Calculated properties

O vacancy close to the Si(001)/SiO₂ interface, 0.1 Å into the Si from interface 1, total charge 0, reaction: Si-Si + HF → Si-F + H-Si by r2SCAN+rVV10 (remark: one path at one site in one model; not checked against measurements) -> forward activation energy 1.40 eV, activation energy of the reverse reaction 1.97 eV, reaction energy ΔEr (EFS − EIS) -0.57 eV
near-interface Si dangling bond with three O back-bonds at SiO₂/Si-strained Si₀.₇₅Ge₀.₂₅(110), 4.3 Å into the amorphous SiO2 from interface 2, total charge 0, reaction: Si-H → bare Si + H on a nearby anion by HISS (remark: one path at one site in one model; the same calculation in HSE06 missed its lab check) -> forward activation energy 4.10 eV